{"compound": "low-quartz SiO2 (0001) surface capped with F at 9.7 atoms per nm²", "system": "etch step (*O)SiF3 + HF(g) → *OH + SiF4(g) (HF breaking the last Si-O back bond; once the site has reacted with 1 HF), 1.44 nm² supercell", "method": "r2SCAN+rVV10", "remark": "one edge is a state of the slab's back", "bottom of the slab's unoccupied states relative to vacuum at the end of the step, with any evolved gas removed [eV]": -2.66}
{"compound": "Si(100)-2×1 surface with one NH2 and one H per dimer and all NH2 groups aligned on one side of the row", "system": "reaction N-H* + SiH(NMe2)3 → N-SiH(NMe2)2* + HNMe2 (first ligand exchange), 1.18 nm² surface cell", "method": "r2SCAN+rVV10", "remark": "its k-points omit Γ, so the gap may be too wide", "position of the reacted slab's lowest empty electronic state relative to E_vac after release of any product gas [eV]": -2.83}
{"compound": "H-terminated Ge(110) (one H per surface Ge atom)", "system": "etch step (*Ge)(*GeH)2GeH + H2O(g) → (*Ge)(*GeH)2Ge(OH) + H2(g) (H2O replacing H), 1.36 nm² supercell", "method": "r2SCAN+rVV10", "remark": "its k-points omit Γ, so the gap may be too wide", "bottom of the slab's unoccupied states relative to vacuum at the end of the step, with any evolved gas removed [eV]": -3.01}